Formula; Theory; Remark; Static relative permittivity ε_r
ZrO2–Al2O3 glass (71 mol% ZrO2, 29 mol% Al2O3); r²SCAN; a learned potential made the glass; 16.428
Ge28Se37S35 glass (at.%); r²SCAN; a learned potential made the glass; 6.602
SnO2–Al2O3 glass (87.6 mol% SnO2, 12.4 mol% Al2O3); r²SCAN; a learned potential made the glass; 14.875
Ga2O3–MgO glass (83.5 mol% Ga2O3, 16.5 mol% MgO); r²SCAN; a learned potential made the glass; 10.900
SnO2–In2O3–Al2O3 glass (71 mol% SnO2, 16.8 mol% In2O3, 12.3 mol% Al2O3); r²SCAN; a learned potential made the glass; 14.397
Al2O3–HfO2 glass (50.4 mol% Al2O3, 49.6 mol% HfO2); r²SCAN; a learned potential made the glass; 11.915
Y2O3–Ta2O5 glass (58 mol% Y2O3, 42 mol% Ta2O5); r²SCAN; a learned potential made the glass; 19.462
amorphous Ge37Te36Se27; r²SCAN; a learned potential made the glass; 20.449
C19H10N7Si64 glass (ρ = 2.044 g/cm³); r²SCAN; a learned potential made the glass; 12.699
amorphous La54Si28Ta18 oxide; r²SCAN; a learned potential made the glass; 17.219
HfO2–Al2O3 glass (75 mol% HfO2, 25 mol% Al2O3); r²SCAN; a learned potential made the glass; 17.357
N55Si45 glass (ρ = 2.986 g/cm³); r²SCAN; a learned potential made the glass; 8.481
amorphous Ge50Zn40Al10 oxide; r²SCAN; a learned potential made the glass; 10.360
Ga2O3–In2O3–SnO2–HfO2 glass (20.4 mol% Ga2O3, 20.4 mol% In2O3, 39.4 mol% SnO2, 19.7 mol% HfO2); r²SCAN; a learned potential made the glass; 14.120
HfO2–TiO2–Nb2O5–Ta2O5 glass (68.5 mol% HfO2, 19.1 mol% TiO2, 6.7 mol% Nb2O5, 5.6 mol% Ta2O5); r²SCAN; a learned potential made the glass; 20.032
amorphous Al55Si26B19 oxide; r²SCAN; a learned potential made the glass; 6.233
amorphous Hf73Zr20La7 oxide; r²SCAN; a learned potential made the glass; 20.097
Al2O3–SiO2–B2O3 glass (42.9 mol% Al2O3, 49.6 mol% SiO2, 7.5 mol% B2O3); r²SCAN; a learned potential made the glass; 5.903
ZnO–In2O3–SiO2 glass (66.7 mol% ZnO, 13 mol% In2O3, 20.3 mol% SiO2); r²SCAN; a learned potential made the glass; 11.584
HfO2–Lu2O3–La2O3–SiO2 glass (63.3 mol% HfO2, 19 mol% Lu2O3, 7.6 mol% La2O3, 10.1 mol% SiO2); r²SCAN; a learned potential made the glass; 16.587
HfO2–Sc2O3–Ta2O5 glass (86.4 mol% HfO2, 8 mol% Sc2O3, 5.7 mol% Ta2O5); r²SCAN; a learned potential made the glass; 18.978
Al0.76Si0.24O1.18N0.29 glass; r²SCAN; a learned potential made the glass; 8.297
HfO2–Al2O3–SiO2 glass (73 mol% HfO2, 12.4 mol% Al2O3, 14.6 mol% SiO2); r²SCAN; a learned potential made the glass; 14.801
amorphous Si37B27Al24Zn12 oxide; r²SCAN; a learned potential made the glass; 5.463